First-principles data

Sr-substituted polar orthorhombic HfO2 with Sr on 6.25% of cation sites and 3.12% of the O sites vacant to compensate it (Hf30Sr2O62 SQS (one configuration), (001) film, in-plane strain 0% biaxial, single domain, long axis labelled 1, polarization axis labelled 3 with its sense taken from the fluorite parent) was studied in r²SCAN (remark: not checked against measurements), where its piezoelectric constant d33,f of a clamped film (along its normal) equals -3.47 pm/V.
Within r2SCAN+rVV10, wz-GaN with a cation-site Gd concentration of 33.3% ((0001)-oriented film at -2% biaxial strain, single Ga32Gd16N48 special quasirandom structure, monodomain) (remark: this method missed its lab check) is found to have a piezoelectric constant d33,f of a clamped film (along its normal) of 3.96 pm/V.
Within GGA-PBEsol, Ca-Hf co-doped wurtzite GaN with 8.33% Ca and 8.33% Hf on the cation sites ((0001)-oriented film at +2% biaxial strain, single Ga40Ca4Hf4N48 special quasirandom structure, monodomain) (remark: the same calculation in r2SCAN+rVV10 missed its lab check) is found to have a piezoelectric constant d33,f of a clamped film (along its normal) of 6.00 pm/V.
Within r2SCAN+rVV10, wurtzite Al0.75Sc0.25N with Ga on 8.33% of the cation sites ((0001) film at +2% biaxial strain, one quasi-random Al32Sc12Ga4N48 cell, single domain) (remark: this method missed its lab check) is found to have a piezoelectric constant d33,f of a clamped film (along its normal) of 13.14 pm/V.